DFT results

Zr2Ti2GeSi in P4mm, -1% biaxial strain in the (001) plane
functional: r2SCAN meta-GGA
mean density of states in a window of roughly ±0.2 eV centred on E_F: 0.822 states/eV per atom
strain energy per atom: 3.087 meV atom⁻¹
average in-plane normal stress (+ tensile, − compressive): -2.763 GPa

PbGeSi8 in R3m
functional: HSE06 hybrid DFT
mean density of states in a window of roughly ±0.2 eV centred on E_F: 0.067 states/eV per atom

ZrNi2Hg3 in P6/mmm
functional: N12
mean density of states in a window of roughly ±0.2 eV centred on E_F: 0.734 states/eV per atom

Ta5Pt in C2/m
functional: HSE06 hybrid DFT
mean density of states in a window of roughly ±0.2 eV centred on E_F: 0.494 states/eV per atom
G_VRH: 87.26 GPa
Hill-averaged Young's modulus: 232.3 GPa
ν (Hill average): 0.331
aggregate compressional wave velocity V_P: 4.449 km/s
aggregate shear-wave velocity V_S: 2.237 km/s

TiNbCN in Pmma
functional: DFT-LDA
mean density of states in a window of roughly ±0.2 eV centred on E_F: 0.352 states/eV per atom

Ag6Ga in C2/m
functional: DFT-LDA
mean density of states in a window of roughly ±0.2 eV centred on E_F: 0.283 states/eV per atom

CoAl7 in P2/m, on the lattice of AgAl7
functional: r2SCAN meta-GGA
mean density of states in a window of roughly ±0.2 eV centred on E_F: 0.486 states/eV per atom

Sc2S in P4/nmm, -0.75% biaxial strain in the (100) plane
functional: r2SCAN meta-GGA
mean density of states in a window of roughly ±0.2 eV centred on E_F: 0.692 states/eV per atom
strain energy per atom: 0.870 meV atom⁻¹
average in-plane normal stress (+ tensile, − compressive): -0.966 GPa

CaAlLaAg in P4mm
functional: r2SCAN meta-GGA
remark: doubtful
mean density of states in a window of roughly ±0.2 eV centred on E_F: 0.609 states/eV per atom
average v_F: 2.913 10⁵ m/s

LaSc2Ga3 in P4/mmm, -1.6% biaxial strain in the (001) plane
functional: HISS
mean density of states in a window of roughly ±0.2 eV centred on E_F: 0.346 states/eV per atom
strain energy per atom: 4.012 meV atom⁻¹
average in-plane normal stress (+ tensile, − compressive): -1.908 GPa

HfTiAg2 in P4mm
functional: OFR2
mean density of states in a window of roughly ±0.2 eV centred on E_F: 0.570 states/eV per atom
average v_F: 4.153 10⁵ m/s

ScZrCu2Ga2 in P-6m2
functional: BEEF-vdW
mean density of states in a window of roughly ±0.2 eV centred on E_F: 0.717 states/eV per atom

ZrTa2W3 in P4/mmm, on the lattice of ZrTa2Nb3
functional: rev-vdW-DF2
mean density of states in a window of roughly ±0.2 eV centred on E_F: 1.072 states/eV per atom

CrFe4Pd in F-43m
functional: r²SCAN+rVV10
mean density of states in a window of roughly ±0.2 eV centred on E_F: 0.703 states/eV per atom
spin polarization P close to the Fermi level: -28.96 %
maximum local spin moment: 3.422 Bohr magnetons

Ag2ZnGeSeTe3 in Cm, on the lattice of Ag2CdGeSeTe3
functional: AM05
mean density of states in a window of roughly ±0.2 eV centred on E_F: 0.123 states/eV per atom

CuAg in Fd-3m
functional: TM
remark: doubtful
mean density of states in a window of roughly ±0.2 eV centred on E_F: 0.317 states/eV per atom